At the MACE-MPA-0+D3(BJ) (machine-learned potential) level, P substituting for Se (site 1 of 2) in YCu₂BiO₂Se₂ in P4mm (1 out of 8) shows an energy of substitution of 0.8 eV. According to PBEsol, Sc substituting for Sr (site 1 of 2) in alpha-strontium metasilicate in C2/c (1 out of 6) has an energy of substitution of 2.4 eV. According to r²SCAN, S substituting for C in LuB₂C in Pbam (1 out of 8) has an energy of substitution of 2.0 eV. According to MS-B86bl, As substituting for N (next to 3 Al and 3 Y) in Y₃Sc₂Al₂N₇ in C2/m (1 out of 21) (remark: doubtful: it includes the strain energy of another functional's geometry) has an energy of substitution of 2.4 eV. According to PBEsol, Sc substituting for Nb in L12 NbRu₃ (1 out of 8) (remark: doubtful) has an energy of substitution of 0.5 eV. At the rVV10 level, Pd substituting for Ag in AgAl7 in Fm-3m (1 in 4) shows an energy of substitution of -1.6 eV. At the r²SCAN level, Sn substituting for Ga in ZnGaAsS in R3m (1 in 13) (remark: doubtful) shows an energy of substitution of 2.0 eV. At the rev-vdW-DF2 level, Lu substituting for Sc (next to 8 Mg and 6 Sc) in CaMg₅Sc₄ in P4/mmm (1 out of 16) (remark: doubtful: it includes the strain energy of another functional's geometry) shows an energy of substitution of 0.0 eV. According to SevenNet-0 (machine-learned potential), Co substituting for Sn in Au₅Sn in R32 (1 out of 4) has an energy of substitution of 1.4 eV. According to MS0, Ca substituting for Ti in 1T-titanium disulfide (1 out of 9) (remark: doubtful: it includes the strain energy of another functional's geometry) has an energy of substitution of 2.6 eV. According to r2SCAN+SOC, Ge substituting for Sn (4-fold site) in BaIr₂Sn₂ in Cmme (1 out of 12) has an energy of substitution of 0.1 eV. According to LDA, Bi substituting for Pb (site 2 of 3) in Pb₃Sn₂HgTe₆ in Pm (1 out of 6) (remark: doubtful: it includes the strain energy of another functional's geometry) has an energy of substitution of 0.2 eV. According to PET-OMAD-S (machine-learned potential), P substituting for Se (site 1 of 5) in Cd₈Se₅Te₃ in Pm (1 out of 10) has an energy of substitution of 1.6 eV. According to SCAN+rVV10, Cl substituting for B in YB in R3̄m (1 out of 14) (remark: doubtful: it includes the strain energy of another functional's geometry) has an energy of substitution of 0.6 eV. At the PET-OMat-S (machine-learned potential) level, Gd substituting for Sc (8-fold site) in Sc₅Si₃ in P6₃/mcm (1 out of 20) shows an energy of substitution of 0.7 eV. According to SevenNet-l3i5 (machine-learned potential), Ga substituting for Ge in BaInAuGe₂ in I4mm (1 out of 10) has an energy of substitution of -0.1 eV.